Simulation summary

compound, space group, system, theory, remark, result
WRbSbO6, P4_122, -, r2SCAN, -, shear modulus μ 90 GPa; elastic modulus 220 GPa
BiPb3In, Cm, (20-1) surface, r2SCAN+rVV10, -, surface energy γ 0.55 J m-2
Li7Mg6Pd6AgSn7, R3, -, r2SCAN+rVV10, -, magnetic moment 0.00 μ_B/atom
In4Li2Se4S, P-3m1, -, "r2SCAN with independent particles and HSE06's gap, where absorption reaches 1 per μm", 0.34 eV above the gap, absorption onset (α = 1 μm⁻¹) 1.08 eV
CaTl2Te2, R-3m, -, rev-vdW-DF2, -, magnetic moment 0.00 μ_B/atom
CaSiTeO6, P312, temperature: 300, r2SCAN, -, "maximum directional lattice thermal conductivity at room temperature from the Boltzmann transport equation with r2SCAN 17.11 W/(m·K); average LTC at room temperature excluding isotope scattering, from r2SCAN Boltzmann transport calculations 13.72 W/(m·K); four-phonon scattering fraction for heat-carrying modes at room temperature from the Boltzmann transport equation with r2SCAN 3.0 %; mean free path above which phonons carry half of the heat at room temperature (Boltzmann transport, r²SCAN) 46.0 nm; r2SCAN-BTE κl ∥ a at room temperature 17.11 W/(m·K); BTE-calculated b-direction phonon thermal conductivity κph at room temperature in r2SCAN 17.11 W/(m·K)"
ReMo2InO8, Cm, temperature: 300, "Boltzmann equation in PET-MAD, on a structure that the potential relaxed and DFT didn't", -, "average lattice thermal conductivity at room temperature from the Boltzmann transport equation with a machine-learned potential 12.92 W/(m·K); maximum directional lattice thermal conductivity κ_lat at room temperature (BTE with MLIP force constants) 16.03 W/(m·K); Boltzmann-transport lattice thermal conductivity κl along the poorest-conducting direction at room temperature from a machine-learned force field 7.53 W/(m·K); lattice thermal conductivity anisotropy ratio κ_max/κ_min at room temperature (BTE, machine-learned potential) 2.13; orientation-averaged phonon thermal conductivity at room temperature excluding phonon-isotope scattering (BTE with MLIP force constants) 13.11 W/(m·K); mode-averaged relative phonon linewidth ⟨Γ/ω⟩ (MLFF + BTE, 300 K) 0.79 %"
InCdBeAgPo4, I-4, -, "r2SCAN, harmonic", -, "lowest optical phonon frequency ω_opt(Γ) in r2SCAN (< 0 if imaginary) 29 cm-1; max. phonon frequency at q = 0 (r2SCAN, without NAC) 400 cm-1; softest cell-doubling zone-boundary phonon in r2SCAN (imaginary frequencies given as negative) 21 cm-1; most negative vibrational frequency with the r2SCAN meta-GGA (0 if all frequencies are real) 0 cm-1; highest phonon frequency calculated with r²SCAN 407 cm-1; ⟨ωph⟩ (r2SCAN) 118 cm-1"